Calculated properties

Within transition-state theory on optB88-vdW//r²SCAN+rVV10, bis(acetylacetonato)dioxomolybdenum adsorbed on a full inhibitor layer of acetic acid (bound by AcOH → C2H3O2* + ½ H2; 7.4 per nm²) on bare tungsten(110) (supercell area of 1.48 nm²) (remark: not checked against measurements; with estimated vibrations) is found to have an Arrhenius activation energy of molecular desorption at 250 °C of 0.90 eV, a log10 of the first-order rate constant for molecular desorption in s⁻¹ at 150 °C of 7.8, a log10 of the first-order rate constant for molecular desorption in s⁻¹ at 250 °C of 9.9 and a log10 of the first-order rate constant for molecular desorption in s⁻¹ at 350 °C of 11.3.
Within transition-state theory on ωB97M-V//r²SCAN+rVV10, diethylzinc adsorbed on amorphous HfO2 with 6.7 OH/nm² (supercell area of 1.19 nm²) (remark: not checked against measurements; one patch of a glass that a learned potential made) is found to have an Arrhenius activation energy of molecular desorption at 250 °C of 1.01 eV, a log10 of the first-order rate constant for molecular desorption in s⁻¹ at 150 °C of 5.2, a log10 of the first-order rate constant for molecular desorption in s⁻¹ at 250 °C of 7.5, a log10 of the first-order rate constant for molecular desorption in s⁻¹ at 350 °C of 9.1 and a log10 of the first-order rate constant for molecular desorption in s⁻¹ at 450 °C of 10.1.
Within transition-state theory on ωB97M-V//r²SCAN+rVV10, RuO4 adsorbed on α-cristobalite SiO2(101) with 4.9 OCH3 per nm² (1.63 nm² cell) (remark: not checked against measurements) is found to have an Arrhenius activation energy of molecular desorption at 250 °C of 0.36 eV, a log10 of the first-order rate constant for molecular desorption in s⁻¹ at 150 °C of 11.1, a log10 of the first-order rate constant for molecular desorption in s⁻¹ at 250 °C of 11.9, a log10 of the first-order rate constant for molecular desorption in s⁻¹ at 350 °C of 12.5 and a log10 of the first-order rate constant for molecular desorption in s⁻¹ at 450 °C of 12.9.
Within transition-state theory on r²SCAN+rVV10, bis(ethylcyclopentadienyl)ruthenium adsorbed on a full inhibitor layer of (dimethylamino)trimethylsilane (bound by SiMe3(NMe2) → SiC5H14N* + ½ H2; 2.2 per nm²), less one molecule per cell, on bare ruthenium(10-10) (supercell area of 0.92 nm²) (remark: not checked against measurements; crowded by its periodic images; its electronic state is in doubt; r2SCAN+rVV10's magnetism here may be an artefact; with estimated vibrations) is found to have an Arrhenius activation energy of molecular desorption at 250 °C of 1.31 eV, a base-10 logarithm of the Arrhenius A factor for non-dissociative desorption in s⁻¹ at 250 °C of 18.2, a log10 of the first-order rate constant for molecular desorption in s⁻¹ at 150 °C of 2.6, a log10 of the first-order rate constant for molecular desorption in s⁻¹ at 250 °C of 5.6 and a log10 of the first-order rate constant for molecular desorption in s⁻¹ at 350 °C of 7.6.
Tricarbonyl(trimethylenemethane)ruthenium adsorbed on a full inhibitor layer of benzaldehyde (bound by benzaldehyde → benzaldehyde*; 2.2 per nm²), less one molecule per cell, on clean TiN(100) (supercell area of 1.78 nm²) was studied in transition-state theory on rev-vdW-DF2//r²SCAN+rVV10 (remark: not checked against measurements; with estimated vibrations), where its Arrhenius activation energy of molecular desorption at 250 °C equals 0.76 eV, its log10 of the first-order rate constant for molecular desorption in s⁻¹ at 150 °C equals 10.2 and its log10 of the first-order rate constant for molecular desorption in s⁻¹ at 250 °C equals 12.0.